First-principles data

According to DFT-r2SCAN, BaNi2Zn3 (space group Cmcm) has a CIELAB lightness L* of 78, a CIELAB red-green coordinate a* of 3, a yellowness (b*) of 9 and a C* (CIELAB color) of 9.